Calculated properties

BEEF-vdW run on NaO2Sc in P63/mmc finished: net spin moment = 0.0 Bohr magnetons per atom
r2SCAN meta-GGA run on orthorhombic dinickel germanide finished: net spin moment = 0.0 Bohr magnetons per atom
r2SCAN meta-GGA run on Fe3GaAlB3 in Pmma finished: net spin moment = 0.0 Bohr magnetons per atom
r2SCAN meta-GGA run on Al4CaPtSi2 in R-3m finished: net spin moment = 0.0 Bohr magnetons per atom